In experiments on PbTiO3 (Pm-3m), a = 3.97 Å (cubic). In experiments on PbTiO3 (P4mm), the density is 7.9 g/cm³ (single crystal). cubic lead(II) titanate was studied in LDA, where its density equals 8.553 g/cm³, its mean distance to the nearest neighbour equals 2.106 Å, its lattice constant a equals 3.889 Å and its mean distance from the Ti site to its 6 nearest neighbours equals 1.945 Å.

In experiments on SrSe (Fm-3m), the density is 4.54 g/cm³ and a = 6.246 Å (rock salt). Within PBEsol, rocksalt strontium monoselenide is found to have a density of 4.630 g/cm³, a mean distance to the nearest neighbour of 3.103 Å, a lattice constant a of 6.206 Å and a mean distance from the Sr site to its 6 nearest neighbours of 3.103 Å.

Within PBE+D3(BJ), Pt₃S₂Se₄ (Cm) is found to have a density of 9.421 g/cm³, a mean distance to the nearest neighbour of 2.461 Å, a lattice constant a of 11.48 Å, a lattice constant b of 3.708 Å, a lattice constant c of 7.998 Å and a β of the conventional cell of 92.64 °.

Zr₆CoZn (Pm-3) was studied in PBEsol, where its density equals 7.266 g/cm³, its mean distance to the nearest neighbour equals 2.714 Å, its lattice constant a equals 5.354 Å and its mean distance from the Co site to its 12 nearest neighbours equals 2.981 Å.

In the lab, BaSnO3 (Pm-3m) shows a density of 7.24 g/cm³ and a = 4.117 Å (cubic). Within PBEsol, cubic perovskite barium metastannate is found to have a density of 7.154 g/cm³, a mean distance to the nearest neighbour of 2.237 Å, a lattice constant a of 4.132 Å and a mean distance from the Sn site to its 6 nearest neighbours of 2.066 Å.

In experiments on VFe (Pm-3m), a = 2.91 Å (CsCl type). B2 VFe was studied in PBEsol, where its density equals 7.750 g/cm³, its mean distance to the nearest neighbour equals 2.459 Å, its lattice constant a equals 2.839 Å and its mean distance from the Fe site to its 8 nearest neighbours equals 2.459 Å.

TiSnSi2O8 (P3) (P3 order with 50% unlike pairs) was studied in PBE, where its density equals 2.479 g/cm³, its mean distance to the nearest neighbour equals 1.700 Å, its lattice constant a equals 5.365 Å and its lattice constant c equals 18.85 Å.

Within PBEsol, AlGaAs₂ (Cm) is found to have a density of 4.486 g/cm³, a mean distance to the nearest neighbour of 2.454 Å, a lattice constant a of 17.45 Å, a lattice constant b of 4.015 Å, a lattice constant c of 8.031 Å and a β of the conventional cell of 103.3 °.

Within PBEsol, Rb₄WS₄ (P-43m) is found to have a density of 3.780 g/cm³, a mean distance to the nearest neighbour of 2.746 Å, a lattice constant a of 6.598 Å and a mean distance from the W site to its 4 nearest neighbours of 2.283 Å.

RuPdGe (P4/nmm) was studied in PBEsol, where its density equals 10.31 g/cm³, its mean distance to the nearest neighbour equals 2.453 Å, its lattice constant a equals 3.802 Å, its lattice constant c equals 6.238 Å and its mean distance from the Ru site to its 12 nearest neighbours equals 2.695 Å.

In experiments on CaTiO3 (I4/mcm), a = 5.498, c = 7.783 Å (tetragonal I4/mcm, high-temperature phase, above 1498 K transition). In experiments on CaTiO3 (perovskite, Pnma), the density is 4.01 g/cm³ (specific gravity). Within PBE, tetragonal calcium titanium trioxide (I4/mcm) is found to have a density of 3.933 g/cm³, a mean distance to the nearest neighbour of 2.059 Å, a lattice constant a of 5.413 Å, a lattice constant c of 7.834 Å and a mean distance from the Ca site to its 12 nearest neighbours of 2.740 Å.

Within PBE, NiAg₂O₄ (I4₁/a) is found to have a density of 6.664 g/cm³, a mean distance to the nearest neighbour of 1.914 Å, a lattice constant a of 5.499 Å, a lattice constant c of 11.16 Å and a mean distance from the Ag site to its 4 nearest neighbours of 2.085 Å.